{"compound": "AgC2NiO6", "space_group": "C2/c, no. 15", "method": "r2SCAN+U", "K/G": 2.94, "vl [km s⁻¹]": 5.86, "shear sound velocity [km s⁻¹]": 2.84, "mean sound speed [km s⁻¹]": 3.19, "ΘD [K]": 433, "minimum lattice thermal conductivity [W/m·K]": 1.3}
{"compound": "O8Ti3Zn2", "space_group": "P63mc, no. 186", "method": "r2SCAN meta-GGA", "K/G": 2.92, "vl [km s⁻¹]": 7.12, "shear sound velocity [km s⁻¹]": 3.45, "mean sound speed [km s⁻¹]": 3.88, "ΘD [K]": 521, "minimum lattice thermal conductivity [W/m·K]": 1.6}
{"compound": "CePd2Sn4Sr", "space_group": "Amm2, no. 38", "method": "r2SCAN meta-GGA", "net magnetic moment μ [Bohr magnetons per atom]": 0.00}
{"compound": "FeNi6Zn5", "space_group": "Cmmm, no. 65", "method": "r2SCAN meta-GGA", "density of states at the Fermi energy [per eV per atom]": 0.35}
{"compound": "GeNdTi", "space_group": "P4/nmm, no. 129", "method": "r2SCAN meta-GGA", "enthalpy of formation [eV/atom]": -0.75}
{"compound": "Fe2Ti3W(PO4)6", "space_group": "P1", "method": "r2SCAN+U", "enthalpy of formation [eV/atom]": -2.56}
{"compound": "Ti2Rh2Zn", "space_group": "Immm", "method": "r2SCAN meta-GGA", "interband ε2 at 0.5 eV": 54, "interband ε2 at 0.75 eV": 50, "interband ε2 at 1 eV": 39, "interband ε2 at 1.25 eV": 26, "interband ε2 at 1.5 eV": 23, "interband ε2 at 2 eV": 19}
{"compound": "Co11TiZr", "space_group": "Imm2, no. 44", "method": "r2SCAN meta-GGA", "density of states at the Fermi energy [per eV per atom]": 0.75}
{"compound": "CdCuGaS3", "space_group": "Cm, no. 8", "method": "r2SCAN meta-GGA", "4p-projected electron count per Ga site in the occupied bands": 1.7, "3p-projected electron count per S site in the occupied bands": 4.9, "occupied S 3p band centre relative to the VBM [eV]": -4.04}
{"compound": "C10H4Cl4O2", "space_group": "I41/a, no. 88", "method": "r2SCAN+rVV10", "computed smallest direct band-gap energy Eg,dir [eV]": 3.84}
{"compound": "Ba5MgSr2", "space_group": "Pmc21, no. 26", "method": "r2SCAN meta-GGA", "remark": "metallic, and in good metals electrons carry most of the heat", "K/G": 1.59, "vl [km s⁻¹]": 2.37, "shear sound velocity [km s⁻¹]": 1.39, "mean sound speed [km s⁻¹]": 1.54, "ΘD [K]": 118, "minimum lattice thermal conductivity [W/m·K]": 0.19}
{"compound": "Ba2S6TiV", "space_group": "C2/m, no. 12", "method": "r2SCAN meta-GGA", "average Bader volume per Ba atom [Å³]": 25.9, "average Bader volume per Ti atom [Å³]": 8.8, "average Bader volume per V atom [Å³]": 9.0, "average Bader volume per S atom [Å³]": 26.2}
{"compound": "BaBiEu2Na3Sb2", "space_group": "Amm2, no. 38", "method": "r2SCAN+rVV10", "energy separation to the next valence band of the same spin [eV]": 0.00}
{"compound": "Ba3N4U", "space_group": "Fmm2, no. 42", "method": "r2SCAN shifted to the HSE06 gap", "na(589 nm)": 2.79, "refractive index at 589 nm for light polarized along b": 2.86, "index of refraction along c at a wavelength of 589 nm": 2.73}
{"compound": "Ni2Sc3Zn", "space_group": "P4/mmm, no. 123", "method": "r2SCAN meta-GGA", "bulk modulus [GPa]": 102}
{"compound": "As2ScTi", "space_group": "R-3m, no. 166", "method": "r2SCAN meta-GGA", "T_MFA [K]": 110, "θCW [K]": 110}
{"compound": "AgAuSn4", "space_group": "I-4m2, no. 119", "method": "r2SCAN meta-GGA", "total DOS at the Fermi energy calculated with SOC [per eV per atom]": 0.45}
{"compound": "BClF4Ra", "space_group": "Pmn21, no. 31", "method": "HSE06 hybrid DFT", "computed smallest direct band-gap energy Eg,dir [eV]": 7.05, "computed band gap in the presence of spin-orbit coupling [eV]": 7.02, "computed minimum vertical band gap in the presence of SOC [eV]": 7.02}
{"compound": "Cs2O6SrTe2", "space_group": "R-3m, no. 166", "method": "HSE06 hybrid DFT", "computed smallest direct band-gap energy Eg,dir [eV]": 4.96, "computed band gap in the presence of spin-orbit coupling [eV]": 4.83, "computed minimum vertical band gap in the presence of SOC [eV]": 4.96}
{"compound": "YZr2N3", "space_group": "P-3m1", "method": "r2SCAN meta-GGA", "shortest Zr–N bond length [angstrom]": 2.30, "shortest Y–N bond length [angstrom]": 2.41}
{"compound": "Cs2MgO6Se2", "space_group": "R-3m, no. 166", "method": "r2SCAN meta-GGA", "electron effective mass in the ab plane [mₑ]": 2.1, "effective electron mass in the c direction [mₑ]": 5.4}
{"compound": "CHfSnTi", "space_group": "P-3m1, no. 164", "method": "r2SCAN meta-GGA", "avg. Im ε_inter for λ from 800 to 2500 nm": 24}
{"compound": "MgZn4Zr3", "space_group": "I4/mmm, no. 139", "method": "r2SCAN meta-GGA", "wavelength of the dip in reflectivity [nm]": 460, "reflectance at the dip [%]": 51}
{"compound": "MgO10V4", "space_group": "P-1, no. 2", "method": "r2SCAN+U", "net magnetic moment μ [Bohr magnetons per atom]": 0.00}